Computed values

According to r²SCAN+rVV10, tetragonal Au₂MoO₄(CO₂) (space group I4/mcm) has a formation energy per atom of -0.94 eV/atom. According to r²SCAN+rVV10, monoclinic CSb₃ (space group C2/m) has a density ρ of 6.08 g/cc, an energy relative to competing phases of 138 meV atom⁻¹, an E_coh per atom of 3.89 eV/atom and a total density of states (TDOS) at E_F of 0.07 per eV per atom. According to r²SCAN+DMFT at 600 K with a fixed double counting, paramagnetic, tetragonal YVGe (space group I4/mmm) (double counting: fixed, bands: r2scan, kelvin: 600) has an energy gap from paramagnetic DMFT of 0.0 eV. At the r2SCAN level, W4Tc (space group I4/mmm) shows a density ρ of 17.72 g/cc, an E_coh per atom of 7.58 eV/atom and a total density of states (TDOS) at E_F of 0.755 per eV per atom. At the HSE06 level, GaAlV4O8 (space group I-4m2) shows an average altermagnetic spin splitting (HSE06) of 0.111 eV. At the r2SCAN level, Cr2NiIn (space group F-43m) shows a formation energy per atom of 0.10 eV/atom. At the r²SCAN+U level, rhombohedral Sr₃ZnCoO₆ (space group R3̄c) shows a rigidity modulus of 58 GPa and an elastic modulus of 150 GPa. At the r2SCAN level, Be2AlO2N (space group R3m) shows a formation energy per atom of -2.44 eV/atom. At the PET-OMat, harmonic, on a structure that the potential relaxed and DFT didn't level, monoclinic PrZrCl₇ (space group P2₁/c) shows a wavenumber of the lowest-lying q = 0 optical phonon computed with an ML potential (negative for an unstable mode) of 15 cm^-1, a highest zone-centre mode wavenumber from an ML force field neglecting LO/TO splitting of 345 cm^-1, a MLIP-predicted frequency of the softest cell-doubling mode (negative for an unstable mode) of 10 cm^-1, a wavenumber of the largest imaginary mode from a machine-learned force field (written as negative, 0 if absent) of 0 cm^-1, a highest phonon wavenumber calculated with a machine-learning force field of 345 cm^-1 and an average phonon frequency from a machine-learning interatomic potential of 155 cm^-1. According to r2SCAN, Li2AgSnGe (space group Imma) (no spin) has a theoretical band-gap energy of 0.00 eV. According to r²SCAN+U+rVV10, monoclinic CrTiF₈ (space group P2₁/c) has a density ρ of 3.49 g/cc and an energy relative to competing phases of 1 meV atom⁻¹. According to r2SCAN, orthorhombic Mn₃B (space group Cmcm) has a bulk elastic modulus of 112 GPa. At the r²SCAN+rVV10 level, rhombohedral BiAsTeSe₂ (space group R3m) shows a rigidity modulus of 22 GPa and an elastic modulus of 55 GPa. At the HSE06 level, Al5N6 (space group Imm2) shows a theoretical minimum direct energy gap of 1.65 eV. According to HSE06, triclinic Mn₂F₅ (space group P1̄) has a largest atomic magnetic moment of 4.20 μB, a volume magnetization μ_0M of 0.00 T and a magnetic energy difference ΔE = E_other − E_FM (lowest-energy other order) of -9 meV per magnetic atom. According to r2SCAN, trigonal NaNdF₄(011̄2) (space group P3) has a surface energy γ of 0.76 J/m². At the r2SCAN level, the (10-1) surface of NaBaAlWO6 (space group P1) shows a surface energy γ of 0.86 J/m². According to r²SCAN+U, orthorhombic BeMn₂F₆ (space group Pnma) has a largest atomic magnetic moment of 4.26 μB, a volume magnetization μ_0M of 0.00 T and a magnetic energy difference ΔE = E_other − E_FM (lowest-energy other order) of -7 meV per magnetic atom. According to r2SCAN, triclinic Ga₂B (space group P1̄) has a formation energy per atom of 0.08 eV/atom. At the r²SCAN+U level, triclinic ScV₃O₆ (space group P1) shows a theoretical minimum direct energy gap of 1.20 eV. According to r2SCAN, rhombohedral Ag₂IrWO₆ (space group R3) has a largest atomic magnetic moment of 0.52 μB, a volume magnetization μ_0M of 0.11 T, an abs(P(E_F)) of 24 % and a magnetic energy difference ΔE = E_other − E_FM (lowest-energy other order) of 10 meV per magnetic atom. At the r²SCAN+U level, rhombohedral NiSc₃O₆ (space group R3) shows a formation energy per atom of -3.10 eV/atom. At the r2SCAN level, monoclinic Sc₂InN₃ (space group C2/m) shows a volume per atom of 11.8 A^3/atom. At the r2SCAN level, orthorhombic VNiSi (space group Pnma) shows a formation energy per atom of -0.62 eV/atom.